| compound | symmetry | case | method | result |
|---|---|---|---|---|
| Be1 Mg1 Te2 | I-42d | - | r²SCAN+rVV10 | largest eigenvalue of κ_lat (r2SCAN, phonon BTE, T = 300 K) 15.97 W m⁻¹ K⁻¹ |
| Y3Co8Sn4 | P63mc | (10-10) surface | DFT-r2SCAN | electron work function 2.99 eV |